DFT results

baddeleyite-type HfO₂, Na on the Hf site (Na(Hf)), net spin 1 μB at charge 0 and 0 μB at charge -1, in a metastable form at charge 0 by HSE06 (remark: the host also self-traps holes; from an extrapolated curve; such barriers missed their lab check, and real ones can be far lower) -> ΔEb for hole capture, q = -1 (classical, from potential energy curves along the configuration coordinate) 0.01 eV, Marcus-theory energy barrier to hole capture, initial charge -1 0.02 eV